## trigonal Al3B3P4As2 in No. 156
r2SCAN results
electron effective mass: 0.41 m_e

## tetragonal Sr2GaO3Br in No. 129, P = 9 GPa
r2SCAN results
electron effective mass: 0.59 m_e

## orthorhombic C3H3BrO2 in No. 36, P = 2 GPa
vdW-DF-C09 results
remark: doubtful
electron effective mass: 3.64 m_e

## triclinic Ag2CdZn3Ga2S8 in No. 1, P = 8 GPa
LDA results
electron effective mass: 0.16 m_e

## orthorhombic LuInS3 in No. 36
r2SCAN results
electron effective mass: 0.42 m_e

## La2NiHgO6 in R-3
rSCAN results
electron effective mass: 2.10 m_e

## tetragonal Li2MgSiS4 in No. 82, +2% (001) biaxial strain
r2SCAN results
electron effective mass: 0.49 m_e

## tetragonal ytterbium orthoniobate in No. 141
mBJ results
electron effective mass: 1.32 m_e

## monoclinic NaZrPO5 in No. 15
LDA results
electron effective mass: 1.40 m_e

## tetragonal In2WO6 in No. 121
r2SCAN results
electron effective mass: 0.48 m_e

## triclinic C6H6N2O2Se in No. 2
SG4 results
electron effective mass: 2.37 m_e

## C22H32Se4 in P-1, on the lattice of C22H32S4
PBEsol+D3 results
remark: doubtful
electron effective mass: 3.41 m_e

## rhombohedral HgZn4Te5 in No. 160
PBEsol results
electron effective mass: 0.05 m_e

## tetragonal Rb2CaMgSb2 in No. 115, +0.5% strain applied along the [001] axis
r2SCAN results
electron effective mass: 0.19 m_e

## Sr2MgCl6 in C2/m
SOGGA results
electron effective mass: 0.45 m_e

## orthorhombic TiGeSeTe3 in No. 36
r2SCAN+D3(BJ) results
electron effective mass: 0.66 m_e

## orthorhombic carbon disulphide in No. 60, P = 0.5 GPa
HSE06+D3 results
remark: doubtful
electron effective mass: 1.28 m_e

## rhombohedral B5AlN4P2 in No. 146, under biaxial strain of +1% in the (0001) plane, other dimensions fixed
r2SCAN results
electron effective mass: 0.71 m_e

## Sc3O4At in P4/mmm
r2SCAN results
electron effective mass: 0.71 m_e

## orthorhombic Li2SrPH in No. 63
r2SCAN results
electron effective mass: 0.84 m_e

## orthorhombic Mg4SSe3 in No. 38, +1.2% (001) biaxial strain
r2SCAN results
electron effective mass: 0.24 m_e

## trigonal SrZrSeO6 in No. 149
TASK results
electron effective mass: 0.81 m_e

## monoclinic TiMnO4 in No. 14
PBEsol results
electron effective mass: 0.60 m_e

## triclinic BiF4 in No. 1
r2SCAN+D3(BJ) results
electron effective mass: 0.86 m_e